Formula & Symmetry & System & Functional & Result \\
\hline
iridium boride Ir$_2$B & Pmmn & - & the learned potential PET-MAD, at its own relaxed structure and not DFT's & mean atomic volume of the MLFF-optimized structure 12.40 Å3/atom; MLFF-predicted E$_{form}$ after MLFF relaxation -0.234 eV per atom; ML-potential decomposition energy (negative if stable, all structures relaxed with the same potential) -19 meV per atom \\
ordered Cd$_{0.5}$Zn$_{0.5}$GeP$_2$ & I$\bar{4}$ & light: 520, lifetime: 1, gap: HSE06, bands: semilocal & a photovoltaic cell's simulation (drift-diffusion, with HSE06's gap and AMSET on r2SCAN's bands) & PCE under a 520 nm laser 50.6 %; open-circuit voltage under 520 nm laser illumination 1.42 V; zero-bias spectral responsivity (SR) at a laser wavelength of 520 nm 410 mA/W; fill factor under 520 nm laser illumination 87 % \\
cobalt nickel copper arsenide Co$_2$NiCu$_3$As$_3$ & P6$_3$/mmc & - & r2SCAN+rVV10 & volume 12 Å3/atom \\
hafnium iron silver arsenide HfFe$_3$Ag$_2$As$_4$ & P2$_1$/m & - & r2SCAN+rVV10 & enthalpy of formation -0.2 eV per atom \\